Formula & Space group & Theory & Near-Fermi-level density of states (DOS, window half-width ≈ 0.2 eV) [states/eV per atom] \\
\hline
SnHgBe2Te4 & P3m1 & LDA & 0.284 \\
Y4SiSeS2 & P2/m & AM05 & 0.343 \\